Formula  System  Theory  Result
gas-phase reaction Hf(MeCp)2(CH3)2 + Si(O)(OSiH3)2 → Hf(OSi(OSiH3)2(cyclo[C(CH3)CHCHCHCH]))(MeCp)(CH3)2  second reactant: a molecular model of a silanone, which is an Si=O; surface modeled: silica  ωB97X-D3(BJ)  r_Hf–C (broken bond, product geometry) 3.92 Å; Mayer bond index for the cleaved Hf-C bond in the product 0.02; d(Hf–O) of the new bond in the product 1.96 Å; BO_Mayer(Hf–O) of the new bond in the product 0.90; d(Si–C) of the new bond in the product 1.89 Å; BO_Mayer(Si–C) of the new bond in the product 0.91
the gas-phase reaction Hf(CH3O)(MeCp)2(CH3) + Si(O)(OSiH3)2 → Hf(OSi(OSiH3)2(cyclo[C(CH3)CHCHCHCH]))(CH3O)(MeCp)(CH3)  second reactant: a molecular model of a silanone, which is an Si=O; surface modeled: silica  ωB97X-D3(BJ)  Hf–C bond distance (reacting bond, first reactant) 2.50 Å; Hf–C Mayer bond order in the first reactant (reacting bond) 1.63; Hirshfeld stockholder charge of the first reactant's hafnium atom 0.56 e